First-principles data

Si substituting for Sc at the coincidence interface of Al3Sc(111) with Ta-terminated WC-type TaN(0001), lowest-energy site, one solute atom per 0.87 nm², 1:4 surface unit cell match, twist angle 0°, TaN strain -1.6% and -1.6%
functional: r2SCAN meta-GGA
remark: an idealized interface, with no sites tried inside the TaN
d_min(Si-Ta) at the Si solute: 2.70 Å
d_min(Si-Al) at the Si solute: 2.83 Å
d_min(Si-N) at the Si solute: 3.58 Å
Voronoi polyhedral volume of the Si solute atom: 16.2 Å^3